Calculations on a Ge2O≡Si• center near the interface of HfO₂/SiO₂ with Si₀.₇₅Ge₀.₂₅(001) coherently strained to Si (0.4 Å into the Si0.75Ge0.25 from interface 4, the lower (001) face of Si0.75Ge0.25 against SiO2, total charge 0, reaction: among the atoms of Si• + H2S, a step that breaks Hf-S and forms Si-S and Hf-H) with DFT (r2SCAN) (remark: one path at one site in one model; not checked against measurements) yield an energy of the initial state relative to the neutral dangling bond alone and H2S in the gas of -0.60 eV and an energy of the final state relative to the neutral dangling bond alone and H2S in the gas of -0.17 eV.